amorphous InGaZnO4 with a low mass density of 5.24 g cm⁻³, O atom (bonded to 3 In and 1 Zn at 2.02 to 2.22 Å), defect-free, quenched sample 2 by HSE06 on r²SCAN geometries (remark: such values missed their lab check; a learned potential made the glass) → ¹⁷O NMR quadrupolar coupling parameter C_Q 1.82 MHz
amorphous In-Ga-Zn oxide (In:Ga:Zn = 10:1:1), O atom (bonded to 3 In; 3.35 Å from the defect) at interstitial H (charge -1; as H on metal; nearest metals In at 1.7 Å, In at 2.2 Å, Zn at 2.3 Å, Zn at 3.4 Å and In at 3.5 Å) by HSE06 on r²SCAN geometries (remark: such values missed their lab check; a learned potential made the glass; usually not the lowest form at this charge; includes a lasting rearrangement of the glass) → ¹⁷O NMR quadrupolar coupling parameter C_Q 6.43 MHz
amorphous In-Ga-Zn-O (In:Ga:Zn = 1:1:2), O atom (bonded to 1 In and 2 Ga; 3.03 Å from the defect) at an O vacancy holding one H (charge -1; as H on metal; the missing O was bonded to 2 Ga and 1 Zn; nearest metals Ga at 1.6 Å, Zn at 2.0 Å, In at 3.0 Å, Zn at 3.2 Å and Zn at 3.4 Å) by LAK on r²SCAN geometries (remark: such values missed their lab check; a learned potential made the glass; it may ionize in a larger cell; metals trap two of the electrons, and in HSE06 such forms are almost never as stable as charge +1; includes a lasting rearrangement of the glass) → ¹⁷O NMR quadrupolar coupling parameter C_Q 5.45 MHz
amorphous In-Ga-Zn oxide (In:Ga:Zn = 1:3:2), O atom (bonded to 2 Ga and 1 Zn; 3.44 Å from the defect) at interstitial H (charge -1; as a hydroxyl; nearest metals Zn at 2.4 Å, Zn at 2.5 Å, Zn at 2.8 Å, In at 2.9 Å and Ga at 2.9 Å) by r²SCAN (remark: such values missed their lab check; a learned potential made the glass; metals trap two of the electrons, and in HSE06 such forms are almost never as stable as charge +1) → ¹⁷O NMR quadrupolar coupling parameter C_Q 5.11 MHz, asymmetry parameter of the nuclear quadrupole interaction 0.83
amorphous In-Ga-Zn-O (In:Ga:Zn = 1:1:4), O atom (bonded to 1 In and 3 Zn; 3.02 Å from the defect) at an O vacancy holding one H (charge +1; as H on metal; the missing O was bonded to 4 Zn; nearest metals Zn at 2.1 Å, Zn at 2.3 Å, Zn at 2.4 Å, Zn at 2.6 Å and Zn at 3.3 Å) by HSE06 on r²SCAN geometries (remark: such values missed their lab check; a learned potential made the glass; includes a lasting rearrangement of the glass) → ¹⁷O NMR quadrupolar coupling parameter C_Q 2.31 MHz
amorphous In-Ga-Zn-O (In:Ga:Zn = 4:2:3), O atom (bonded to 1 In, 2 Ga and 1 Zn at 2.00 to 2.13 Å), defect-free, quenched sample 4 by HSE06 on r²SCAN geometries (remark: such values missed their lab check; a learned potential made the glass) → ¹⁷O NMR quadrupolar coupling parameter C_Q 1.16 MHz
a-Ga2O3, O atom (bonded to 3 Ga at 1.82 to 2.28 Å), defect-free, quenched sample 3 by r²SCAN with semicore states (remark: such values missed their lab check; a learned potential made the glass) → ¹⁷O NMR quadrupolar coupling parameter C_Q 4.95 MHz
amorphous In2O3, O atom (bonded to 4 In; 2.61 Å from the defect) at interstitial H (charge -1; as H on metal; nearest metals In at 1.8 Å, In at 2.0 Å, In at 2.2 Å, In at 3.0 Å and In at 3.4 Å) by LAK on r²SCAN geometries (remark: such values missed their lab check; a learned potential made the glass; usually not the lowest form at this charge; includes a lasting rearrangement of the glass) → ¹⁷O NMR quadrupolar coupling parameter C_Q 2.77 MHz
amorphous In-Ga-Zn-O (In:Ga:Zn = 3:1:2), O atom (bonded to 1 In, 1 Ga and 1 Zn; 3.66 Å from the defect) at interstitial H (charge -1; as a hydroxyl; nearest metals Zn at 2.5 Å, Ga at 2.9 Å, In at 2.9 Å, Ga at 2.9 Å and In at 3.0 Å) by HSE06 on r²SCAN geometries (remark: such values missed their lab check; a learned potential made the glass; it may ionize in a larger cell; metals trap two of the electrons, and in HSE06 such forms are almost never as stable as charge +1) → ¹⁷O NMR quadrupolar coupling parameter C_Q 5.81 MHz
amorphous In-Ga-Zn-O (In:Ga:Zn = 2:1:1), O atom (bonded to 1 In and 3 Zn; 3.52 Å from the defect) at an O vacancy holding two H (charge +2; as one H on metal and a hydroxyl; the missing O was bonded to 3 In and 1 Zn; nearest metals Zn at 1.8 Å, In at 2.1 Å, In at 2.4 Å, In at 2.4 Å and Ga at 3.8 Å) by HSE06 on r²SCAN geometries (remark: such values missed their lab check; a learned potential made the glass) → ¹⁷O NMR quadrupolar coupling parameter C_Q 3.94 MHz
amorphous In-Ga-Zn-O (In:Ga:Zn = 5:1:6), O atom (bonded to 2 In and 2 Zn; 3.01 Å from the defect) at an O vacancy holding two H (charge 0; as two H on metals; the missing O was bonded to 1 In, 1 Ga and 1 Zn; nearest metals Zn at 1.9 Å, Ga at 1.9 Å, In at 2.3 Å, Zn at 3.4 Å and Zn at 3.5 Å) by r²SCAN (remark: such values missed their lab check; a learned potential made the glass) → ¹⁷O NMR quadrupolar coupling parameter C_Q 3.11 MHz, asymmetry parameter of the nuclear quadrupole interaction 0.69
amorphous Ga-Zn oxide (Ga:Zn = 1:1), O atom (bonded to 2 Ga and 1 Zn; 3.05 Å from the defect) at an O vacancy (charge +2; the missing O was bonded to 1 Ga and 3 Zn; nearest metals Ga at 2.1 Å, Zn at 2.2 Å, Zn at 2.2 Å, Zn at 2.2 Å and Ga at 3.0 Å) by LAK on r²SCAN geometries (remark: such values missed their lab check; a learned potential made the glass; includes a lasting rearrangement of the glass) → ¹⁷O NMR quadrupolar coupling parameter C_Q 5.22 MHz
amorphous In-Ga-Zn-O (In:Ga:Zn = 1:3:6), O atom (bonded to 4 Zn; 2.71 Å from the defect) at an O vacancy holding one H (charge -1; as H on metal; the missing O was bonded to 2 Ga and 2 Zn; nearest metals Ga at 1.8 Å, Ga at 2.2 Å, Zn at 2.4 Å, Zn at 2.6 Å and Zn at 2.9 Å) by LAK on r²SCAN geometries (remark: such values missed their lab check; a learned potential made the glass; metals trap two of the electrons, and in HSE06 such forms are almost never as stable as charge +1) → ¹⁷O NMR quadrupolar coupling parameter C_Q -2.61 MHz
amorphous In-Ga mixed oxide with a molar In-to-Ga ratio of 3:1, O atom (bonded to 2 In and 1 Ga; 3.67 Å from the defect) at interstitial H (charge -1; as a hydroxyl; nearest metals Ga at 2.4 Å, Ga at 2.5 Å, In at 2.7 Å, Ga at 2.8 Å and In at 3.0 Å) by HSE06 on r²SCAN geometries (remark: such values missed their lab check; a learned potential made the glass; it may ionize in a larger cell; metals trap two of the electrons, and in HSE06 such forms are almost never as stable as charge +1; includes a lasting rearrangement of the glass) → ¹⁷O NMR quadrupolar coupling parameter C_Q 4.56 MHz
amorphous In-Ga-Zn-O (In:Ga:Zn = 2:1:2), O atom (bonded to 2 In and 1 Zn; to 3 In and 1 Zn without the defect; 3.14 Å from the defect) at interstitial H (charge -1; as H on metal; nearest metals Zn at 1.6 Å, In at 2.1 Å, Zn at 2.5 Å, Ga at 2.5 Å and Zn at 3.2 Å) by LAK on r²SCAN geometries (remark: such values missed their lab check; a learned potential made the glass; usually not the lowest form at this charge; includes a lasting rearrangement of the glass) → ¹⁷O NMR quadrupolar coupling parameter C_Q 4.02 MHz
amorphous In-Ga-Zn-O (In:Ga:Zn = 4:1:1), O atom (bonded to 2 In and 2 Ga; 3.64 Å from the defect) at an O vacancy (charge +2; the missing O was bonded to 3 In and 1 Zn; nearest metals In at 2.4 Å, In at 2.4 Å, In at 2.5 Å, Zn at 2.5 Å and Zn at 3.2 Å) by LAK on r²SCAN geometries (remark: such values missed their lab check; a learned potential made the glass) → ¹⁷O NMR quadrupolar coupling parameter C_Q 3.60 MHz
amorphous In-Zn mixed oxide with a molar In-to-Zn ratio of 1:5, O atom (bonded to 1 In and 3 Zn; 2.25 Å from the defect) at interstitial H (charge +1; as a hydroxyl; nearest metals Zn at 2.4 Å, Zn at 2.4 Å, Zn at 2.6 Å, Zn at 2.7 Å and Zn at 2.7 Å) by LAK on r²SCAN geometries (remark: such values missed their lab check; a learned potential made the glass) → ¹⁷O NMR quadrupolar coupling parameter C_Q 2.75 MHz
amorphous In-Ga-Zn-O (In:Ga:Zn = 2:1:3), O atom (bonded to 1 In and 3 Zn; 3.27 Å from the defect) at an O vacancy holding one H (charge -1; as H on metal; the missing O was bonded to 1 In and 2 Zn; nearest metals Zn at 1.9 Å, Zn at 2.2 Å, In at 2.4 Å, In at 2.8 Å and Zn at 3.1 Å) by HSE06 on r²SCAN geometries (remark: such values missed their lab check; a learned potential made the glass; it may ionize in a larger cell; metals trap two of the electrons, and in HSE06 such forms are almost never as stable as charge +1) → ¹⁷O NMR quadrupolar coupling parameter C_Q -1.58 MHz
amorphous Ga-Zn mixed oxide with a molar Ga-to-Zn ratio of 1:5, O atom (bonded to 2 Ga and 1 Zn; 2.53 Å from the defect) at an O vacancy (charge +2; the missing O was bonded to 1 Ga and 3 Zn; nearest metals Zn at 2.3 Å, Zn at 2.4 Å, Ga at 2.7 Å, Zn at 2.7 Å and Zn at 3.2 Å) by HSE06 on r²SCAN geometries (remark: such values missed their lab check; a learned potential made the glass) → ¹⁷O NMR quadrupolar coupling parameter C_Q 4.29 MHz
amorphous In-Zn mixed oxide with a molar In-to-Zn ratio of 1:1, O atom (bonded to 3 In and 1 Zn at 1.99 to 2.52 Å), defect-free, quenched sample 2 by r²SCAN with semicore states (remark: such values missed their lab check; a learned potential made the glass) → ¹⁷O NMR quadrupolar coupling parameter C_Q -2.78 MHz
amorphous Ga-Zn oxide (Ga:Zn = 1:2), O atom (bonded to 1 Ga and 2 Zn; 3.75 Å from the defect) at interstitial H (charge +1; as a hydroxyl; nearest metals Ga at 2.4 Å, Zn at 2.5 Å, Zn at 2.6 Å, Ga at 2.8 Å and Zn at 3.1 Å) by r²SCAN (remark: such values missed their lab check; a learned potential made the glass; the sign means little, as η is near 1) → ¹⁷O NMR quadrupolar coupling parameter C_Q -4.89 MHz, asymmetry parameter of the nuclear quadrupole interaction 0.91
amorphous In-Ga-Zn-O (In:Ga:Zn = 3:2:1), O atom (bonded to 3 In; to 3 In and 1 Zn without the defect; 2.42 Å from the defect) at an O vacancy (charge +2; the missing O was bonded to 4 In; nearest metals In at 2.4 Å, In at 2.6 Å, In at 2.6 Å, In at 2.7 Å and Ga at 3.8 Å) by LAK on r²SCAN geometries (remark: such values missed their lab check; a learned potential made the glass) → ¹⁷O NMR quadrupolar coupling parameter C_Q 4.94 MHz
amorphous In-Ga-Zn oxide (In:Ga:Zn = 1:2:1), O atom (bonded to 2 Ga and 1 Zn; 3.36 Å from the defect) at an O vacancy holding one H (charge +1; as H on metal; the missing O was bonded to 1 Ga and 3 Zn; nearest metals Zn at 1.7 Å, Zn at 1.9 Å, Zn at 2.1 Å, Ga at 2.7 Å and In at 3.5 Å) by r²SCAN (remark: such values missed their lab check; a learned potential made the glass) → ¹⁷O NMR quadrupolar coupling parameter C_Q 5.30 MHz, asymmetry parameter of the nuclear quadrupole interaction 0.67